First-principles data

| Compound | Symmetry | System | Functional | Remark | Defect formation energy [eV] |
|---|---|---|---|---|---|
| Mg3Cu3As4 | P-43m | neutral Mg interstitial, 40-atom cell, from the pure elements | PET-MAD-S 1.6 (machine-learned potential) | - | -1.62 |
| trigonal HfZrTiN3 | P3m1 | neutral native N interstitial (N_i), in-plane strain: +1.5% biaxial, plane: (0001), cell size: 24 atoms, μ_i = μ_i(pure element) | GGA-PBEsol | - | 3.22 |
| orthorhombic In2Ga2P3As | Pmm2 | neutral In-on-As antisite defect (In_As), 32-atom supercell, referenced to the pure elements | GGA-PBEsol | - | 2.12 |
| orthorhombic MgCuAl2 | Cmcm | neutral Mg vacancy defect (Vac_Mg), 32-atom supercell, referenced to the pure elements | r2SCAN+rVV10 | doubtful: it includes the strain energy of another functional's geometry | 1.50 |
| tetragonal TiHfCN | P4/mmm | neutral Hf vacancy defect (Vac_Hf), -1% biaxial epitaxial strain on (001) (ordered-phase indexing), 32-atom simulation cell, elemental phases as reference | GGA-PBE | doubtful: it includes the strain energy of another functional's geometry | 4.58 |
| orthorhombic ordered Mg0.25Zn0.75O | Amm2 | neutral O vacancy defect (Vac_O) (next to 2 Mg and 2 Zn), 32-atom supercell, referenced to the pure elements | GGA-PBE | - | 4.76 |
| trigonal Hf2ZrS5Te | P3m1 | neutral interstitial H atom (H_i), 36-atom supercell, referenced to the pure elements | PET-OMat-S (machine-learned potential) | doubtful: it includes the strain energy of another functional's geometry | 0.61 |
| rhombohedral IGZO | R3m | neutral O vacancy defect (Vac_O) (next to 1 Ga and 3 In), 28-atom supercell, referenced to the pure elements | WC | doubtful: it includes the strain energy of another functional's geometry | 4.39 |
| SiGe | P63mc | neutral Ge vacancy (site 2 of 2), 32-atom cell, Si-rich | r²SCAN | - | 2.85 |
| dolomite (CaMgC2O6) | - | neutral Mg vacancy defect (Vac_Mg), 40-atom supercell, referenced to the pure elements | GGA-PBEsol | - | 9.29 |
| kochkarite (PbBi4Te7) | - | neutral Pb-on-Te antisite defect (Pb_Te) (site 4 of 4), 36-atom supercell, referenced to the pure elements | PET-OMat-S (machine-learned potential) | doubtful: it includes the strain energy of another functional's geometry | 1.80 |
| monoclinic Ga2AlAsSb2 | Cm | neutral Ga vacancy defect (Vac_Ga) (next to 1 As and 3 Sb), 36-atom supercell, referenced to the pure elements | GGA-PBE | - | 2.20 |
| triclinic HfTaCN | P1 | neutral Ta vacancy defect (Vac_Ta) (site 2 of 3), 24-atom supercell, referenced to the pure elements | GGA-PBEsol | - | 5.23 |
| rhombohedral PbCdTe2 | R-3m | neutral Cd-on-Te antisite defect (Cd_Te), 28-atom supercell, referenced to the pure elements | GGA-PBEsol | doubtful: it includes the strain energy of another functional's geometry | 1.54 |
| RuAl | R-3m | neutral Ru-on-Al antisite, under +1% of biaxial strain in the (111) plane, 32-atom cell, Ru-rich | revPBE | doubtful: it includes the strain energy of another functional's geometry | 1.10 |
| rhombohedral Sc2InGaO6 | R3 | neutral native Sc interstitial (Sc_i), 40-atom supercell, referenced to the pure elements | GGA-PBE | doubtful | 1.54 |